* 3C-carborundum, C-site Ca (Ca_{C}), relaxed off-site Ca configuration, +2 charge state: HSE (remark: from a small supercell, whose images affect the defect strongly) calcium–silicon separation (2 closest Si atoms neighbouring Ca or its initial position) 2.42 angstrom, Ca–Si stretching force constant for the 2 nearest Si atoms among the neighbors of Ca and of its initial site 11.5 eV/Å², calcium–carbon separation (4 closest C atoms neighbouring Ca or its initial position) 2.52 angstrom, Ca–C stretching force constant for the 4 nearest C atoms among the neighbors of Ca and of its initial site 2.0 eV/Å², interatomic distance between Ca and the 3rd through 4th nearest of the silicon atoms neighboring it or its unrelaxed position 2.72 angstrom, radial force constant for the 3rd to 4th shortest Ca–Si contacts (counting Si atoms neighbouring Ca or its unrelaxed site) 6.3 eV/Å²